Calculated properties

HSE06 run on CdGaAlSSe3 (P1), +1% biaxial strain in the (001) plane finished: calculated bandgap energy = 2.9 eV
EAM (force field) run on MoPt5 (P-62m) finished: bulk modulus = 241 GPa
PET-OMat-S (machine-learned potential) run on Hg3ZnSe2Te2 (R3m) finished: ΔEf = -0.2 eV/atom
r2SCAN+rVV10 run on NbTa2Ru3 (Cmmm) finished: ΔEf = -0.2 eV/atom
r²SCAN run on V2CN (Amm2), on the lattice of Ta2CN finished: DOS within ~0.4 eV of EF = 0.564 states/eV per atom
PBEsol run on MnTiF6 (R-3), on the lattice of MnNiF6 finished: calculated bandgap energy = 1.1 eV
MACE-MPA-0 (machine-learned potential) run on CsY2TlTe4 (P-6m2) finished: ΔEf = -1.3 eV/atom
PET-OMat-S (machine-learned potential) run on ZnTiN2 (I-42d) finished: bulk modulus = 152 GPa
HSE12s run on Ta2MoN3 (R32) finished: DOS within ~0.4 eV of EF = 0.302 states/eV per atom, Voigt–Reuss–Hill shear modulus = 235.5 GPa, Young's modulus E in the Hill approximation = 587.8 GPa, ω_max(Γ) of the simulation cell = 609.2 cm-1, mixing enthalpy with respect to P-6m2 MoN and P-6m2 TaN = -10.20 meV atom⁻¹, isotropic Poisson ratio (VRH) = 0.248
TM run on Ti2Si2O7 (C2/m) finished: magnetic moment = 0.2 μ_B/atom
SCAN run on MoVTe4 (P-6m2) finished: largest atomic spin magnetic moment = 1.311 μ_B
r²SCAN run on In3GaP3As (Amm2), +2% biaxial strain in the (001) plane finished: calculated bandgap energy = 0.7 eV
AM05 run on MgScGa2 (P4/mmm) finished: DOS within ~0.2 eV of EF = 0.302 states/eV per atom
PBEsol run on Mg2PbSiSb4 (I-4), +0.8% biaxial strain in the (001) plane finished: mean atomic volume = 33 A^3/atom
HSE06 run on Fe10SiGe (C2/m) finished: calculated bandgap energy = 0.0 eV
HSE06+D3 run on TeP2O6F2 (P-3) finished: lattice constant a = 5.213 Å, mass density = 3.352 g/cm^3, average nearest-neighbor distance = 1.574 Å